GaTa2Hf3C2 (Cm, monoclinic)
functional: PBEsol
a-axis lattice constant: 5.469 Å
cell length b: 3.158 Å
c: 14.53 Å
crystal density: 13.12 g/cc
mean nearest-neighbour distance: 2.394 Å
mean Ga–neighbor distance (12 nearest neighbors): 3.005 Å

(001) Nb2Ta2HfC5 surface (C2/m, monoclinic), 10.0 Å film
functional: MACE-MPA-0 (machine-learned potential)
E_surf: 2.4 J m-2

Zn4Rh2Mg3 (C2/m, monoclinic)
functional: r2SCAN+SOC
D(E) averaged from about 0.2 eV below to about 0.2 eV above EF: 0.320 states/eV per atom

ordered MgSe0.8Te0.2 (I-4m2, tetragonal)
functional: MS0
remark: doubtful: it includes the strain energy of another functional's geometry
E_f: -1.3 eV atom⁻¹